DFT results

r2SCAN run on RbMgCrF6(11-20) surface (P312), film thickness 5.2 Å finished: ionization energy = 6.82 eV